Formula & Symmetry & Case & Theory & Remark & Result \\
\hline
loss of one O atom from adsorbed HCOOH to the Ir(111) surface, leaving CHOH* and O*, at a CO precoverage of 7.8 per nm² & - & surface cell area 1.03 nm² & harmonic transition-state theory on rev-vdW-DF2 & this method missed its lab check on clean surfaces' barriers; the barrier may be too high, as the path starts above the reactants' lowest state; the layer rearranges into a higher form than its reference, and a lower one may exist & log10(k$_f$/s⁻¹) at 200 °C -3.2; log10(k$_f$/s⁻¹) at 300 °C -0.5; log10(k$_f$/s⁻¹) at 400 °C 1.4; log10 of the reactive sticking coefficient at 300 °C, neglecting site blocking by the layer -13.5 \\
reaction [Au(NH$_2$OH)(H$_2$O)]⁺ + NH$_2$OH ⇌ [Au(NH$_2$OH)$_2$]⁺ + H$_2$O in aqueous solution & - & ligand, in any protonation state: hydroxylamine & r2SCAN-D4/SMD//B3LYP-D4 with 12 explicit outer waters & the same calculation in ωB97M-V/SMD missed its lab check; the method's mean absolute error on like measurements is 2.9 log units & log stability constant (log₁₀ K) at 25 °C 7.7 \\
Cu & Fm-3m & cleavage fracture on a (100) plane decorated with Se_Cu substitutional defects, 3.92 Se atoms/nm² (1 per 4 primitive surface cells), charge-neutral supercell, cleaved between atomic layers 1.79 Å apart & RPBE on rescaled r2SCAN geometries & the same calculation in r2SCAN missed its lab check & change in relaxed cleavage energy per selenium atom (energy of segregation from the crystal to the cleaved surface, negative means embrittlement) -1.47 eV; relative shift of the relaxed separation work from the pure-crystal value -35.1 % \\
clean Co(0001) & - & ordered monolayer of the thiol C6H5F9S (R-SH → RS* + ½ H2, R = 1H,1H,2H,2H-perfluorohexyl), 3.81 molecules per square nanometre, with 2 in the computational cell & r2SCAN+rVV10 on rev-vdW-DF2 geometries & not checked against measurements & monolayer formation energy per molecule from the uncoated substrate and the vapor (negative values favorable) -2.24 eV; work function of the bare surface 5.12 eV \\
Be-doped wurtzite ZnO with Be on 8.33% of cation sites & - & (0001) film, -2% biaxial strain, Zn$_{44}$Be$_4$O$_{48}$ SQS cell, homogeneous polarization switching via the h-BN-like structure & r2SCAN+rVV10 & - & saddle-point volume per cation site 22.31 Å^3; c/a ratio at the saddle point 1.705; calculated energy gap (at the transition state) 1.53 eV \\
LaCl$_3$(10-10) surface & - & reaction La(HCOO)* + Cl* + HCOOH(g) → La(HCOO)2* + HCl(g) at a top La atom (originally bonded to 8 Cl), 1.96 nm² surface cell & ωB97M-V//r2SCAN+rVV10 & not checked against measurements & ligand uptake energy (negative = exothermic) -0.11 eV \\
C_O-H complex near the a-HfO$_2$/a-InGaZnO$_4$ interface & - & 6.7 Å into the a-InGaZnO$_4$ from interface 1 & TASK & one site in one model; a metastable level in HSE06; the glass itself may hold the carrier; the passivant doesn't stay bonded at the defect; a nearby site is lower; a lower state of another sort isn't counted; includes a wider rearrangement of the stack; an unsure charge correction; the same calculation in HSE06 missed its lab check & +7/+5 CTL referenced to the VBM of amorphous InGaZnO$_4$ 1.51 eV \\
gas-phase reaction MoO(OH)Cl$_3$ + H$_2$O → MoO(OH)$_2$Cl$_2$ + HCl & - & - & PBE0-D3(BJ)//ωB97X-D3(BJ) & the same calculation in ωB97M-V missed its lab check on activation energies; the saddle lies below the separated products & enthalpy barrier at 298 K with respect to the free reactants on the singlet potential energy surface -4.2 kJ/mol \\
Cu substituting for Al at the Σ5 (210)[001] symmetric tilt grain boundary in CsCl-type NiAl & - & 2.73 solute atoms per nm² & PBEsol + Landauer transport & the same calculation in r2SCAN missed its lab check on pure metals' clean boundaries; may not be converged & Δγ$_{GB}$ (specific resistance change from the clean GB) 0.108 fΩ m²; areal resistance 0.891 fΩ m²; mean reflection coefficient for electrons 47.7 %; Landauer conductance divided by cross-sectional area 0.5351 ×10¹⁵ S/m² \\
Ge-I & - & Bi–Al defect pair (BiGe–AlGe), at the measured lattice, charge 0, atom: Bi with 1 Al at 2.68 Å and 3 Ge at 2.68 Å, part of the defect & r2SCAN ΔSCF & such values missed their lab check, which had only other elements; one k-point can split like atoms by about 0.3 eV; the frozen core may make Bi's shifts too large & Bi 4f BE shift referenced to the bismuth-on-germanium defect with charge +1 -0.44 eV; initial-state Bi 4f binding-energy shift with respect to the Bi_Ge defect with charge +1 -0.46 eV; core-hole screening contribution to the Bi 4f binding-energy shift with respect to substitutional Bi_Ge with charge +1 0.02 eV \\
sphalerite-type GaN with Nd occupying 25% of the cation sublattice & - & cell and ions relaxed to zero stress, single Ga$_{36}$Nd$_{12}$N$_{48}$ SQS cell & r2SCAN+rVV10 & not checked against measurements & a lattice parameter 4.720 Å \\
La on Si's site near the interface of Si4O5N2 on Si(001) & - & 1.5 Å into the amorphous Si4O5N2 from interface 2, at a site bonded to 1 N + 3 O & r²SCAN & one site in one model; the same calculation in HSE06 missed its lab check & effective electron correlation energy, U_eff, of the defect in charge state 0 0.67 eV \\
amorphous In-Ga-Zn-O (In:Ga:Zn = 1:2:1) & - & O atom (neighbours Ga at 1.83 Å (which has 4 O), Zn at 1.97 Å (5 O), In at 2.05 Å (5 O); 3.6 Å from the defect) at an O vacancy (charge 0; the missing O was bonded to 2 Ga and 2 Zn; nearest metals Ga at 1.3 Å, Zn at 1.8 Å, Zn at 2.0 Å, Ga at 2.4 Å and Ga at 3.2 Å) & HSE06 on r2SCAN geometries & such values missed their lab check; a learned potential made the glass; includes a lasting rearrangement of the glass & C_Q (e²qQ/h) of ¹⁷O 4.38 MHz; η (EFG) 0.39 \\
the transition state of the gas-phase protolysis TaCp(CO)4 + HCOOH → Ta(HCOO)(CO)4 + CpH & - & singlet path & ωB97X-D3(BJ) & - & length of the Ta-C bond being cleaved 2.49 Å; Ta–C Mayer BO (bond being broken) 0.99; length of the H-O bond being cleaved 1.27 Å; H–O Mayer BO (bond being broken) 0.42; length of the developing tantalum–oxygen bond 2.23 Å; MBO of the forming Ta–O bond 0.39 \\
polar orthorhombic HfO$_2$ & Pca2$_1$ & C–C defect pair (CO–CO), charge +1, spin 1/2, on the O site with 4 Hf at a mean 2.18 Å and the O site with 4 Hf at a mean 2.18 Å, about C1 symmetry, nucleus: O with 4 Hf at 2.12 to 2.26 Å, 2.82 Å from the atom with the most spin & HSE & the electron may be partly the host's own & ¹⁷O A-tensor eigenvalue of smallest magnitude -4.33 MHz; intermediate-magnitude principal value of the ¹⁷O hyperfine tensor -4.41 MHz; largest-magnitude principal value of the ¹⁷O hyperfine tensor -11.3 MHz; core-polarization contribution to the ¹⁷O isotropic hyperfine coupling constant 1.58 MHz \\
amorphous In-Ga-Zn oxide (In:Ga:Zn = 1:4:1) & - & O atom (bonded to 1 In, 2 Ga and 1 Zn; 2.57 Å from the defect) at an O vacancy (charge 0; the missing O was bonded to 1 In, 2 Ga and 1 Zn; nearest metals Ga at 1.5 Å, Zn at 1.7 Å, Ga at 2.3 Å, In at 2.3 Å and Ga at 3.5 Å) & LAK on r2SCAN geometries & such values missed their lab check; a learned potential made the glass & C_Q (e²qQ/h) of ¹⁷O -2.87 MHz \\